At the rev-vdW-DF2 level, an ordered monolayer of the phosphonic acid C11H25O4P (R-PO(OH)2 → RPO3H* + H*, R = 11-hydroxyundecyl, H* on a surface anion) on bare AlN(10-10) (2.59 molecules per nm², 2 per cell) (remark: this kind of calculation missed its lab check; such tilts were far too large; protons moved, so the layer isn't quite the equation's product) shows a mean tilt of the tails from the surface normal of 62 degrees.